First-principles data

zinc-blende SiGe (F-43m, no. 216), defect pair of B at the Si position and a Si-site vacancy, an ordered alloy, charge 0, spin 1/2, about Cs symmetry, nucleus: Ge with 3 Si at 2.41 to 2.46 Å, 3.7 Å from the atom with the most spin, mean of 2 alike / DD-PBE0 on HSE06 geometries (remark: rough, as it's sensitive to the k-mesh; the isotropic part lacks core polarization) / isotropic ⁷³Ge hyperfine coupling a: -33.5 MHz / axial ⁷³Ge hyperfine coupling b (A∥ = a + 2b): -2.70 MHz